At the r2SCAN+rVV10 level, a C atom (bonded to H, 2 C and Ru; one of 5 alike) of gaseous dicarbonyl(cyclopentadienyl)(ethyl)ruthenium (RuCpEt(CO)2) (isolated molecule) shows a carbon–hydrogen bond length of 1.08 Å, a C-C bond length (min) of 1.41 Å, a longest C–C bond length of 1.43 Å and a carbon–ruthenium bond length of 2.29 Å.
According to r2SCAN+rVV10, a C atom (in CHF2; bonded to H and 2 F, and to O of the surface) of reacted CF2 (turned into CH2F2O (with H2O from the slab, with no bond to the surface)) on amorphous Al2O3 with 7.2 OH per nm² (coverage 0.90 per nm²) (remark: one small patch, and a learned potential made the glass; the surface is metastable, as it has a lower form; other products may be lower) has a carbon–hydrogen bond length of 1.09 Å, a distance from C to its nearest bonded F neighbour of 1.35 Å, a longest C-F bond distance of 1.37 Å, a C–O(surf) bond length of 1.37 Å and a height h above the top non-H atom of the adsorbate-free slab of 0.5 Å.
According to r2SCAN+rVV10, a C atom (bonded to 3 H and C) of intact adsorbed EtSH on dried a-SiO2 with strained, exposed Si atoms and 1.4 free OH groups per nm² (0.69 nm⁻² coverage) (remark: one small patch, and a learned potential made the glass; the surface is metastable, as it has a lower form; at best metastable, as a reacted form is lower) has a carbon–hydrogen bond length of 1.09 Å, a C–C bond length of 1.51 Å and a height h above the top non-H atom of the adsorbate-free slab of -0.1 Å.
At the r2SCAN+rVV10 level, a C atom (in C4H8O; bonded to 2 H and 2 C; one of 2 alike) of reacted butanal (turned into C4H9O2 (with OH from the slab, on Ti)) on TiN(111), with a full layer of O in the places of the next N, and H on one O in three (coverage 1.08 per nm²) (remark: an idealized termination; other products may be lower) shows a carbon–hydrogen bond length of 1.09 Å, a C-C bond length (min) of 1.52 Å, a longest C–C bond length of 1.53 Å and a height h above the top non-H atom of the adsorbate-free slab of 2.7 Å.
According to r2SCAN+rVV10, a C atom (bonded to H and 2 C; one of 2 alike) of intact adsorbed aniline on bare Ru(0001) surface (0.99 nm⁻² coverage) has a carbon–hydrogen bond length of 1.09 Å, a C-C bond length (min) of 1.43 Å, a longest C–C bond length of 1.45 Å and a height h above the top non-H atom of the adsorbate-free slab of 2.1 Å.
According to r2SCAN+rVV10, a C atom (in C5H5N; bonded to H, C and N) of reacted pyridine (inserted into a surface Si-Si bond) on F-covered Si(100)-p(2×1) with all dimers doubly occupied (one F per dimer Si) (0.85 nm⁻² coverage) (remark: other products may be lower) has a carbon–hydrogen bond length of 1.08 Å, a C–C bond length of 1.35 Å, a carbon–nitrogen bond length of 1.39 Å and a height h above the top non-H atom of the adsorbate-free slab of 0.7 Å.
According to r2SCAN+rVV10, a C atom (bonded to H and 2 N; C-N 1.33 to 1.34 Å) of intact adsorbed 1,2,4-triazole on (-111)-oriented monoclinic HfO2 after surface hydroxylation (2.3 × 10¹⁴ terminal and 2.3 × 10¹⁴ bridging OH groups/cm²) (0.76 nm⁻² coverage) has a carbon–hydrogen bond length of 1.08 Å and a height h above the top non-H atom of the adsorbate-free slab of 1.5 Å.
According to r2SCAN+rVV10, a C atom (bonded to 3 H and C; one of 12 alike) of gaseous tetrakis(tert-butoxo)hafnium (Hf(OtBu)4) (free molecule) has a carbon–hydrogen bond length of 1.09 Å and a C–C bond length of 1.53 Å.